DFT results

Q: What does r2SCAN+rVV10 give for the reaction Si-O-H* + Zr(NMe2)4 → Si-O-Zr(NMe2)3* + HNMe2 (next cycle's ligand exchange; following O-H* + SiCl4 → O-SiCl3* + HCl and then O-SiCl3* + H2O → O-SiCl2(OH)* + HCl and then O-SiCl2(OH)* + H2O → O-SiCl(OH)2* + HCl and then O-SiCl(OH)2* + H2O → O-Si(OH)3* + HCl; the grafted Si is bonded to one O of the surface) on low-cristobalite SiO2(101) carrying 4.9 single (Q³) SiOH groups per 100 Å² (1.63 nm² cell)?
A: The zero-point correction to the adsorption energy before reaction is 0.02 eV and the zero-point correction to the reaction energy (from the separated reactants to the separated products) is 0.03 eV.

Q: What does r2SCAN+rVV10 give for the etch step *ZrCl3 + *O + HCl(g) → *ZrCl3-Cl + *O-H (HCl splitting its H-Cl bond; once the site has reacted with 3 HCl) on bare monoclinic ZrO2(001) (1.07 nm² cell) (remark: the surface is metastable, as it has a lower form)?
A: The zero-point correction to the adsorption energy before reaction is 0.05 eV.

Task: estimate the r2SCAN+rVV10 result for the reaction O-H* + HfCp(NMe2)3 → O-Hf(C5H5)(NMe2)2* + HNMe2 (first ligand exchange) on hydroxylated hexagonal La2O3(0001), with 10.0 OH per nm² (1.20 nm² cell) (remark: includes a rearrangement of the surface).
Answer: zero-point correction to the adsorption energy before reaction 0.06 eV